Simulation summary

| Formula | Space group | Theory | Elastic tensor component C24 [GPa] | Elastic tensor component C25 [GPa] | Elastic tensor component C26 [GPa] | Elastic tensor component C34 [GPa] | Elastic tensor component C35 [GPa] | Elastic tensor component C36 [GPa] |
|---|---|---|---|---|---|---|---|---|
| Ca3(BO3)2 | P-1 | r2SCAN meta-GGA | -18.9 | 6.2 | -25.6 | 3.7 | -3.8 | 1.1 |